bare CoSi2(111), ending in a Si-Co-Si trilayer, ordered monolayer of the phosphonic acid C4H11O3P (R-PO(OH)2 → RPO3H* + ½ H2, R = butyl), packing density 4.1 molecules/nm², 2 per supercell; BEEF-vdW on rev-vdW-DF2 geometries (remark: not checked against measurements; a packing that reacted further is lower, so the layer may not last); monolayer formation energy per molecule from the uncoated substrate and the vapor (negative values favorable): -1.94 eV
bare Ni(111) substrate, ordered monolayer of the thiol C10H5F17S (R-SH → RS* + ½ H2, R = 1H,1H,2H,2H-perfluorodecyl), packing density 3.21 molecules/nm², 1 per supercell; BEEF-vdW on rev-vdW-DF2 geometries (remark: not checked against measurements); monolayer formation energy per molecule from the uncoated substrate and the vapor (negative values favorable): -2.12 eV; substrate work function before coating: 5.28 eV
bare Ta(110) substrate, ordered monolayer of the alkyne C20H38 (R-C≡CH → RCC* + ½ H2, R = octadecyl), packing density 3.72 molecules/nm², 2 per supercell; rev-vdW-DF2 (remark: not checked against measurements); monolayer formation energy per molecule from the uncoated substrate and the vapor (negative values favorable): -5.40 eV; grafting energy per unit area from the vapour onto the ungrafted surface (negative = favourable): -20.1 eV/nm²; substrate work function before coating: 5.05 eV
bare Pt(111), ordered monolayer of the alcohol C12H26O (R-OH → RO* + ½ H2, R = dodecyl), 5 molecules per nm², 1 per cell; rev-vdW-DF2 (remark: not checked against measurements); monolayer formation energy per molecule from the uncoated substrate and the vapor (negative values favorable): -0.54 eV; grafting energy per unit area from the vapour onto the ungrafted surface (negative = favourable): -2.7 eV/nm²; substrate work function before coating: 5.98 eV
bare (10-10) surface of AlN, ordered monolayer of the amine C10H6F17N (R-NH2 → RNH2*, R = 1H,1H,2H,2H-perfluorodecyl), packing density 2.16 molecules/nm², 1 per supercell; rev-vdW-DF2 (remark: not checked against measurements; protons moved, so the layer isn't quite the equation's product); monolayer formation energy per molecule from the uncoated substrate and the vapor (negative values favorable): -3.31 eV; grafting energy per unit area from the vapour onto the ungrafted surface (negative = favourable): -7.2 eV/nm²
bare (110) surface of NiAl, ordered monolayer of the amine C12H27N (R-NH2 → RNH2*, R = dodecyl), packing density 3.46 molecules/nm², 2 per supercell; rev-vdW-DF2 (remark: not checked against measurements); monolayer formation energy per molecule from the uncoated substrate and the vapor (negative values favorable): -1.75 eV; grafting energy per unit area from the vapour onto the ungrafted surface (negative = favourable): -6.0 eV/nm²; substrate work function before coating: 4.92 eV
bare Ti(0001), ordered monolayer of the thiol C10H5F17S (R-SH → RS* + ½ H2, R = 1H,1H,2H,2H-perfluorodecyl), 2.69 molecules per nm², 1 per cell; BEEF-vdW on rev-vdW-DF2 geometries (remark: not checked against measurements; r2SCAN+rVV10's magnetism here may be an artefact; without spin, though the layer may be magnetic); monolayer formation energy per molecule from the uncoated substrate and the vapor (negative values favorable): -3.44 eV
bare (110) surface of RuAl, ordered monolayer of the alcohol C12H26O (R-OH → RO* + ½ H2, R = dodecyl), packing density 5.32 molecules/nm², 2 per supercell; rev-vdW-DF2 (remark: not checked against measurements; r2SCAN+rVV10's magnetism here may be an artefact); monolayer formation energy per molecule from the uncoated substrate and the vapor (negative values favorable): -1.89 eV; grafting energy per unit area from the vapour onto the ungrafted surface (negative = favourable): -10.0 eV/nm²; substrate work function before coating: 4.94 eV